Calculated properties

Crystal	Case	Theory	Remark	Ir 4f7/2 BE (vs. E_F, one-point calibration to experiment) [eV]	Binding energy offset of the iridium 4f7/2 photoemission peak from the substrate's own peak [eV]	Initial-state term of ΔE_B(Ir 4f7/2) relative to the substrate line [eV]	Core-hole screening contribution to the Ir 4f7/2 BE shift relative to the substrate signal [eV]
bare Ir(111) slab	surface Ir atom (bonded to 9 Ir, and to O of the adsorbate; 0.1 Å above the adsorbate-free surface's top heavy atom; one of 2 alike) beside the adsorbed product of the step OMe* → H2C=O* + H* (earlier: OMe is adsorbed alone), surface coverage 0.98 nm⁻²	r2SCAN ΔSCF on r2SCAN+rVV10 geometries	the product may have lower forms	60.59	-0.21	-0.24	0.03